First-principles data

Formula, Symmetry, Case, Theory, Result
VCu2TeS3, No. 8, +0.75% biaxial strain in the (001) plane, r2SCAN+D3(BJ), longest distance from Te to its first shell of neighbours 2.554 Å; strain normal to the (001) plane -0.839 %
HgAg2GeS2Te2, No. 5, -4.5% uniaxial strain along [010], DFT-r2SCAN, longest distance from Te to its first shell of neighbours 2.838 Å; mean transverse strain 1.877 %
ZnCdTe2, No. 25, -, DFT-HSE06, longest distance from Te to its first shell of neighbours 2.824 Å
AlInSe2Te, No. 8, +1.6% biaxial strain in the (001) plane, r2SCAN+D3(BJ), longest distance from Te to its first shell of neighbours 2.858 Å; strain normal to the (001) plane -0.989 %
Al2BeTe3Se, No. 1, -1.5% uniaxial strain along [100], DFT-r2SCAN, longest distance from Te to its first shell of neighbours 2.645 Å; mean transverse strain 0.499 %
Ni2Te, No. 63, +0.5% biaxial strain in the (010) plane, r2SCAN+rVV10, longest distance from Te to its first shell of neighbours 2.480 Å; strain normal to the (010) plane -0.572 %
PtHf2Se3STe2, No. 8, +2% biaxial strain in the (001) plane, r2SCAN+D3(BJ), longest distance from Te to its first shell of neighbours 2.938 Å; strain normal to the (001) plane -1.355 %
SnSTe, No. 24, -1% uniaxial strain along [100], DFT-HSE06, longest distance from Te to its first shell of neighbours 2.742 Å; mean transverse strain 0.197 %
Cd4BeSe3Te2, No. 44, -, DFT-HSE06, longest distance from Te to its first shell of neighbours 2.804 Å
LaTeO3F, P-1, -, DFT-r2SCAN, longest distance from Te to its first shell of neighbours 1.883 Å
monoclinic As2Te3, -, -2% biaxial strain in the (001) plane, HSE06+D3, longest distance from Te to its first shell of neighbours 3.270 Å; strain normal to the (001) plane 1.384 %
Zn2CdTe3, No. 9, -0.75% biaxial strain in the (001) plane, DFT-r2SCAN, longest distance from Te to its first shell of neighbours 2.817 Å; strain normal to the (001) plane 0.498 %
Zn4SSeTe2, No. 8, +1.5% uniaxial strain along [010], DFT-HSE06, longest distance from Te to its first shell of neighbours 2.664 Å; mean transverse strain -0.416 %
InGaTe3, Cmc21, -, r2SCAN+D3(BJ), longest distance from Te to its first shell of neighbours 3.026 Å
Ac2YTl3Te6, C2/m, +2% biaxial strain in the (010) plane, DFT-HSE06, longest distance from Te to its first shell of neighbours 3.742 Å; strain normal to the (010) plane -1.245 %
SnPb5Te6, No. 12, +0.75% biaxial strain in the (100) plane, DFT-HSE06, longest distance from Te to its first shell of neighbours 3.291 Å